* S substituting for Ni at the coincidence interface of Pnma NiSi(010) with Ta-terminated WC-type TaN(0001), substitution at the most open Ni site, coverage one solute per 1.42 nm², 5 and 19 surface cells matched, relative rotation 7.4°, TaN strained 3.5% and -3%: DFT-r2SCAN (remark: not checked against measurements; an idealized interface, with no sites tried inside the TaN) energy change on moving the solute from a substitutional site in bulk NiSi to the segregation site -2.71 eV
* gas-phase reaction cyclo[CH2CH2CH2CH2CHCH] → cyclo[CH2CH2CH2CHCHCH] + H: r²SCAN-D4//PBE0-D3(BJ) (remark: not checked against measurements) ΔH_r(T = 298 K) 320.7 kJ/mol
* isolated system of one neutral aluminum atom and one neutral sulfur atom, lowest-lying state found, unrestricted orbitals: scalar-relativistic r²SCAN ⟨S²⟩ at 0.125 Å 0.75, ⟨S²⟩ at 0.15 Å 0.75, ⟨S²⟩ at 0.2 Å 0.75, ⟨S²⟩ at 0.25 Å 0.75, ⟨S²⟩ at 0.3 Å 1.48, ⟨S²⟩ at 0.35 Å 3.76
* wurtzite GaN doped with 41.7% Sc on the cation sites, (0001) film, in-plane biaxial strain -1%, a single quasi-random Ga28Sc20N48 configuration, best (lowest) unconstrained path found for reversing P in 48 f.u.: r²SCAN+rVV10 (remark: not checked against measurements) activation barrier for ferroelectric switching 79.6 meV per formula unit
* a-InGaZnO (In:Ga:Zn = 4:2:3), O atom (neighbours Zn at 1.93 Å (which has 4 O), Zn at 2.02 Å (4 O), In at 2.06 Å (5 O)), defect-free, melt-quenched sample 1: DFT-r2SCAN (remark: not checked against measurements; a learned potential made the glass) initial-state chemical shift of the O 1s binding energy from its mean in the defect-free film -0.54 eV
* orthorhombic (Pca2_1) Hf0.5Zr0.5O2(001) ferroelectric capacitor with Mo(110) electrodes at zero bias, 8 cation planes thick, ordered alloy, at +1% biaxial strain, bcc Mo strained to fit the film, abrupt single-domain model, polarization counted from cubic fluorite, planes counted from the interface that the polarization points away from: r²SCAN+rVV10 (remark: not checked against measurements) mean Bader charge per cation in cation plane 7 2.66 e, mean Bader charge per cation in cation plane 8 2.28 e
* P21/c ZrO2 with 9.38% of the cations replaced by Pb, charge-balanced by O vacancies at 4.69% site concentration, zero external stress, random alloy modelled by one Zr29Pb3O61 SQS: r²SCAN+rVV10 (remark: not checked against measurements) tr(ε_∞)/3 5.12
* the reaction Rh(acac)(CO)2* → Rh(CO)2* + acac* on Rh(111), acac: acetylacetonate: r²SCAN+rVV10//rev-vdW-DF2 (remark: this method puts whole depositions too far uphill; the slab's lower magnetic state isn't used) reaction energy with each species adsorbed separately 0.13 eV
* Pd2Al3 [P-3m1], vacant aluminum site, Al site, Wyckoff position 2d: RPBE + defect scattering theory (remark: not checked against measurements) orientationally averaged specific residual resistivity (dilute limit) 14.3 μΩ cm per at.%
* gas-phase dissociation ZnMe(O2CH) → ZnMe + O2CH: B2GP-PLYP-D3(BJ)//ωB97X-D3(BJ) (remark: not checked against measurements) 0 K bond dissociation energy 4.75 eV
* gaseous CF3CH2I⁺, doublet, cation of: 1,1,1-trifluoro-2-iodoethane: ωB97X-D3(BJ) minimum bond length d_min(C–F) 1.324 Å, largest bond distance r(C–F) 1.335 Å, interatomic distance d(C-C) 1.530 Å, C-H bond distance 1.093 Å, C-I bond distance 2.113 Å
* H-covered Si(001)-2×1, reaction SnCl2(g) + H* → SnHCl2* (insertion in a surface bond) at a surface Ge atom next to Ge, 2.36 nm² cell: HSE06-D3(BJ)//r²SCAN+rVV10 (remark: not checked against measurements) ΔE_ads of the pre-reaction complex (negative when bound) -0.82 eV, E(product) − E(separated reactants) -0.84 eV
* amorphous In-Ga-Zn oxide (In:Ga:Zn = 5:1:3), O atom (bonded to 2 In and 2 Zn; 3.23 Å from the defect) at an O vacancy (charge 0; the missing O was bonded to 3 In and 1 Ga; nearest metals In at 2.0 Å, In at 2.1 Å, In at 2.3 Å, Ga at 2.6 Å and In at 3.5 Å): LAK on r²SCAN geometries (remark: such values missed their lab check; a learned potential made the glass; it may ionize in a larger cell) electric quadrupole coupling constant C_Q of the O-17 nucleus -2.64 MHz
* Cu3Al [Pmmn], vacant aluminum site, cell chosen so that a < b: PBEsol + dilute-defect thermodynamics (remark: not checked against measurements) effective E_f of the defect in stoichiometric material at low T 1.67 eV
* diamond cubic Si [Fd-3m], substitutional aluminum impurity neighboring iron in an interstitial position, charge +1, spin 2, about Cs symmetry, nucleus: Si with 4 Si at 2.36 to 2.41 Å and 1 Fe at 2.73 Å, 2.73 Å from the atom with the most spin: r²SCAN on HSE06 geometries ∫(ρ↑ − ρ↓) dV over the atom's Voronoi cell 0.034 electrons
* adsorbate-free Ru (0001) facet, surface Ru atom (bonded to H and 9 Ru, and to 2 C of the adsorbate; 0.2 Å above the adsorbate-free surface's top heavy atom) beside the adsorbed product of the step Et* → CH2=CH2* + H* (earlier: Et is adsorbed alone), areal coverage of 0.99 per square nanometer: r²SCAN on r²SCAN+rVV10 geometries (remark: the product may have lower forms) ground-state partial charge on Ru from Bader analysis 0.19 e, final-state Bader charge of Ru, including the core-hole charge -0.12 e
* gas-phase reaction Ru(C2Me2)(CO)4 → Ru(C2Me2)(CO)3 + CO, C2Me2: 2-butyne: a collision-limit estimate on ωB97M-V//PBE0-D3(BJ) (remark: not checked against measurements) upper bound on log10(k∞/s⁻¹) at 200 °C 8.6, upper bound on log10(k∞/s⁻¹) at 300 °C 10.3, upper bound on log10(k∞/s⁻¹) at 400 °C 11.4
* O-site N in amorphous Ga-Zn mixed oxide ([Ga]:[Zn] = 5:1), at an O site with original Ga–O bond lengths of 1.81, 1.87 and 1.96 Å: DD-PBE0 (remark: a learned potential made the glass; not checked against measurements, and a related check on crystals missed; a single hole may be bound too weakly; one site in one model) transition level ε(0/+) measured down from the CBM 2.28 eV, transition level ε(-/0) measured down from the CBM 2.14 eV, transition level ε(0/+) measured from the VBM 2.36 eV, transition level ε(-/0) measured from the VBM 2.51 eV
* aqueous cleavage of the P-O bond of PO(OH)2-OSi(OH)3 (a cluster model of phosphosilicate glass) by F⁻, 3 further explicit waters, etchant at 1 mol/L, an alternative to the lowest path found, dissociative path: r²SCAN-D4/SMD//B3LYP-D4 (remark: this method missed its lab check; rough, as a constrained structure stands in for a saddle) Gibbs free energy barrier at 25 °C (largest rise from the reactants or any preceding minimum) 145.6 kJ/mol
* Cl⁻ + TeCl2 dissociation channel of isolated TeCl3⁻: ωB97M-V//ωB97X-D3(BJ) (remark: not checked against measurements) ΔE_diss(0 K) 1.76 eV
* polar orthorhombic (Pca21) Hf0.5Zr0.5O2 with N on 3.12% of the anion sites and compensating vacancies on 1.56% of the O sites, film orientation (001), biaxial strain +2%, alloy model: one Hf16Zr16O61N2 SQS, domain state: single, tensor axes: 1 = long axis, 3 = P direction from the fluorite reference: DFT-r2SCAN (remark: not checked against measurements) stress-form piezoelectric constant (e33) -1.72 C/m2, stress-form piezoelectric constant (e31) -3.03 C/m2, stress-form piezoelectric constant (e32) -1.84 C/m2, stress-form piezoelectric constant (e15) -0.57 C/m2, stress-form piezoelectric constant (e24) 0.46 C/m2
* isolated system of one neutral rubidium atom and one neutral barium atom, lowest-lying state found, unrestricted orbitals: scalar-relativistic CCSD(T) (remark: unlike r2SCAN's) net unpaired electron count at an internuclear distance of 1.5 Å 1
* gaseous AsO⁻, triplet, anion of: arsenic monoxide: B2GP-PLYP-D3(BJ)//ωB97X-D3(BJ) (remark: the singlet is spin-contaminated, so the true gap is probably about twice this) electronic energy of the singlet state with respect to the triplet state 0.24 eV
* atomic O adsorbed on bare monoclinic WO3(001), surface concentration 0.92E14 cm-2: r²SCAN+rVV10 surface deformation energy 1.61 eV, interaction energy between the distorted adsorbate and distorted surface -3.49 eV, ΔE_c,nl on adsorption (nonlocal dispersion term) -0.12 eV, adsorption ΔZPE 0.09 eV, ω_max of the adsorbate (harmonic) 978 cm-1
* amorphous HfO2 with 6.7 OH per nm², reaction O-H* + Hf(NEtMe)4 → O-Hf(NEtMe)3* + HNEtMe (Hf(NEtMe)4 = tetrakis(ethylmethylamido)hafnium) at a full inhibitor layer of (dimethylamino)trimethylsilane (bound by SiMe3(NMe2) + H* → SiC3H9* + C2H7N; 2.5 per nm²), 1.19 nm² cell: rev-vdW-DF2//r²SCAN+rVV10 (remark: not checked against measurements; a surface atom is drawn up, over an unknown barrier; from a constrained structure, not a true saddle; one patch of a glass that a learned potential made; the top may be a constrained point on the way into the layer) apparent barrier (transition state vs. separated reactants) 0.79 eV, activation barrier from the adsorbed state 1.59 eV, inhibitor-induced shift in transition-state energy (inhibited minus uninhibited surface, each at its best site) 2.54 eV
* electron-impact dissociative attachment of CH2FCH=CH2 gas producing CH2FCCH2 + H⁻, parent molecule: 3-fluoropropene: CCSD(T)//ωB97X-D3(BJ) (remark: not checked against measurements) thermochemical threshold E_th(0 K) 3.93 eV
* gas-phase dissociation i-C3F7OCH3 → CH3OCFCF3 + CF3, parent molecule: heptafluoroisopropyl methyl ether: r²SCAN-D4//ωB97X-D3(BJ) (remark: not checked against measurements) 0 K bond dissociation energy 3.42 eV
* Pd2Si [P-62m], random distribution of Si on the Pd sublattice, c = 3.2/100 per lattice site, or 5% relative to Pd sites only, static ions, directional average: LDA + Kubo-Greenwood on PBEsol geometries (remark: not checked against measurements; part may come from the host's own distortion; a cell changed shape, which a film might not allow) ρ_0 114 uOhm cm, ratio of residual resistivity ρ_0 to defect content 36 μΩ cm per % of sites
* SiF2I2 on Si-terminated RhSi(011) in the MnP structure, indexed with b < a < c: rev-vdW-DF2 (remark: this method missed its lab check) adsorption energy E_ads (negative = bound) -0.70 eV, reaction energy of formation from gaseous HF, SiH4, HI and H2 -4.46 eV
* gas-phase dissociative electron attachment e⁻ + allyl → C2H3 + CH2⁻, parent molecule: allyl radical: PBE0-D3(BJ)//ωB97X-D3(BJ) (remark: not checked against measurements) thermochemical threshold E_th(0 K) 4.79 eV
* the aqueous cleavage of the Si-H bond of Si(GeH3)(SiH3)(OH)-H (a cluster model of SiGe) by OH⁻, 3 further explicit waters, etchant at 1 mol/L, associative path: LC-ωPBE-D3(BJ)/SMD//B3LYP-D4 (remark: this method missed its lab check; the change with temperature is unreliable) log10 of the reaction rate per bond in 1/s from the Eyring equation at 80 °C with 1 M etchant 4.6
* dried a-SiO2 slab with a free OH coverage of 1.4 nm⁻² and strained Si exposed at the surface, surface O atom (bonded to Si, and to Hf of the adsorbate; 0.1 Å above the adsorbate-free surface's top heavy atom) beside reacted HfCp2Me2 (split into C11H13Hf (on O) and CH3 (on Si)), areal coverage of 0.69 per square nanometer: r²SCAN ΔSCF on r²SCAN+rVV10 geometries (remark: its lab check passed, but had no case like this; one small patch, and a learned potential made the glass; the surface is metastable, as it has a lower form; other products may be lower) O 1s XPS peak position on a binding-energy scale zeroed at the adsorbate-free surface's vacuum level and calibrated with one measured line 536.37 eV, O 1s CLS relative to the substrate component -1.80 eV, initial-state component of the O 1s binding energy shift with respect to the substrate line -1.07 eV, final-state term of ΔE_B(O 1s) relative to the substrate peak -0.73 eV